First-principles data

Calculations on an O atom (bonded to 2 Ga and 1 Zn; 2.94 Å from the defect) at an O vacancy (charge +2; the missing O was bonded to 2 Ga and 1 Zn; nearest metals Zn at 1.9 Å, Ga at 2.1 Å, Ga at 2.7 Å, In at 3.6 Å and Ga at 3.8 Å) in InGaZnO$_4$ in the amorphous phase with r2SCAN (remark: such values missed their lab check; a learned potential made the glass; includes a lasting rearrangement of the glass) yield a nuclear quadrupole coupling constant C_Q of ¹⁷O of 4.86 MHz and a η$_Q$ of 0.37.